According to r²SCAN, Sc2SnSb in Cmcm has an elastic-constant Debye temperature T<sub>D</sub> of 295.1 K.